Computed values

[HSE06 at r²SCAN's lattice] β-Si3N4 [P63/m], Mg on Si's site next to interstitial H, charge -1, C1 symmetry (remark: further local modes may be missing): length of the defect's H-N bond = 1.041 Å, H···A distance (A = nearest acceptor faced by the defect H, here N) = 1.734 Å
[HSE06 at r²SCAN's lattice] wurtzite GaN [P63mc], Mn on Ga's site next to interstitial H, charge 0, C3v symmetry: length of the defect's H-N bond = 1.011 Å